Computed values

Calculations on a C–Sc defect pair (C_O–Sc_Hf) in monoclinic hafnium dioxide [No. 14] (charge +2, spin 1/2, on the O site with 3 Hf at a mean 2.08 Å, about C1 symmetry, nucleus: Hf with 6 O at 2.07 to 2.20 Å and 1 C at 2.29 Å, 2.29 Å from the atom with the most spin) with PBEsol on HSE06 geometries (remark: the isotropic part lacks core polarization) yield an isotropic ¹⁷⁷Hf hyperfine coupling a of 30.3 MHz and an axial ¹⁷⁷Hf hyperfine coupling b (A∥ = a + 2b) of 11.2 MHz.